{"formula": "Ra2Sc2O5", "sg": "Pbcm, orthorhombic", "case": "no spin", "xc": "r2SCAN", "density [g/cm³]": 6.77, "cohesive energy [eV/atom]": 6.10}